Calculated properties

crystal & system & functional & remark & result \\
\hline
NH$_3$* + F* → NH$_2$* + HF* step on the (110) surface of CoSi$_2$ with mixed Co/Si termination & - & r²SCAN+rVV10//rev-vdW-DF2 & not checked against measurements & reaction energy (each species adsorbed separately) 0.98 eV \\
sapphire (alumina) & vacancy-mediated sulfur diffusion on the oxygen sublattice, path: the lowest for long-range travel within one plane, charge 0 & DD-r²SCAN & not checked against measurements & migration barrier 5.19 eV \\
hexagonal gallium nitride & interstitial gold atom ($\mathrm{Au_{i}}$), charge +2, spin 1/2, about Cs symmetry, nucleus: Ga with 4 N at 1.89 to 1.93 Å, 1.89 Å from the atom with the most spin, mean of 2 alike & HSE06 hybrid DFT & - & quadrupole coupling eQVzz/h of ⁶⁹Ga 21.6 MHz; field-gradient asymmetry η 0.18; net spin on the atom (in its Voronoi cell) -0.004 electrons; net s spin on the atom (in its PAW sphere) -0.004 electrons; net p spin on the atom (in its PAW sphere) -0.011 electrons; net d spin on the atom (in its PAW sphere) 0.007 electrons \\
wurtzite ZnO(10-10) with a hydroxylated surface: terminal OH 3.0 nm⁻², bridging OH 3.0 nm⁻², H$_2$O 3.0 nm⁻² & reaction O-H* + Sn(NMe2)4 → O-Sn(NMe2)3* + HNMe2 (first ligand exchange), surface cell area 1.34 nm² & HSE06-D3(BJ)//r²SCAN+rVV10 & r2SCAN+rVV10 missed its lab check on barriers; a barrierless path may exist & activation barrier (from the adsorbed state) 0.00 eV; transition-state energy (relative to the separated reactants) -1.22 eV; reverse barrier (from the adsorbed products) 0.07 eV; overall barrier (largest rise from any state to a later one, desorption included) 0.22 eV \\